First-principles data

## monoclinic Bi1 Ga1 Ge1 O5 in C2/c
DFT (r2SCAN) results
electronic permittivity: 4.62
refractive index: 2.15
birefringence: 0.062
reflectance below the gap: 0.133
electronic polarisability: 12.8 Å³ per formula unit
highest polar longitudinal frequency: 808 cm-1

## rhombohedral Cd1 Cr1 F6 in R-3
r2SCAN+U and HSE06 results
electronic permittivity: 2.54
ionic permittivity: 4.33
refractive index: 1.60
birefringence: 0.023
reflectance below the gap: 0.053
electronic polarisability: 8.64 Å³ per formula unit

## rhombohedral As1 Ca1 La1 S1 in R3m
hybrid DFT (HSE06) results
electronic permittivity: 7.67
refractive index: 2.77
birefringence: 0.210
reflectance below the gap: 0.220
electronic polarisability: 17.5 Å³ per formula unit

## monoclinic O8 P2 Sn1 Sr1 in C2/c
DFT (r2SCAN) results
electronic permittivity: 2.76
ionic permittivity: 4.96
refractive index: 1.66
birefringence: 0.017
reflectance below the gap: 0.062
electronic polarisability: 14.2 Å³ per formula unit

## orthorhombic Al1 Na3 P2 in Ibam
hybrid DFT (HSE06) results
electronic permittivity: 5.64
refractive index: 2.38
birefringence: 0.198
reflectance below the gap: 0.166
electronic polarisability: 19.4 Å³ per formula unit

## NiRh2F12 in P-1
r2SCAN+U+rVV10 and HSE06 results
electronic permittivity: 3.22
ionic permittivity: 1.72
refractive index: 1.79
birefringence: 0.034
reflectance below the gap: 0.081
electronic polarisability: 18.4 Å³ per formula unit

## hexagonal Ba3 Fe2 O9 Pt1 in P6<sub>3</sub>mc
hybrid DFT (HSE06) results
electronic permittivity: 7.73
refractive index: 2.78
birefringence: 0.397
reflectance below the gap: 0.222
electronic polarisability: 32.7 Å³ per formula unit

## Sr4CaTe5 in I4/mmm
r2SCAN and r2SCAN+rVV10 results
electronic permittivity: 5.48
ionic permittivity: 5.31
refractive index: 2.34
birefringence: 0.002
reflectance below the gap: 0.161
electronic polarisability: 51.6 Å³ per formula unit

## triclinic Bi1 Fe1 O5 V1 in P-1
hybrid DFT (HSE06) results
electronic permittivity: 4.68
refractive index: 2.16
birefringence: 0.158
reflectance below the gap: 0.135
electronic polarisability: 14.5 Å³ per formula unit

## orthorhombic O4 Se1 Zn1 in Cmcm
hybrid DFT (HSE06) results
electronic permittivity: 3.16
refractive index: 1.78
birefringence: 0.048
reflectance below the gap: 0.078
electronic polarisability: 7.27 Å³ per formula unit

## triclinic Co1 Na4 O4 in P-1
r2SCAN+U and HSE06 results
electronic permittivity: 3.04
ionic permittivity: 3.80
refractive index: 1.74
birefringence: 0.033
reflectance below the gap: 0.073
electronic polarisability: 11.7 Å³ per formula unit

## rhombohedral Ba4 Ca1 S5 in R-3m
r2SCAN and r2SCAN+rVV10 results
electronic permittivity: 4.50
ionic permittivity: 8.03
refractive index: 2.12
birefringence: 0.008
reflectance below the gap: 0.129
electronic polarisability: 39.3 Å³ per formula unit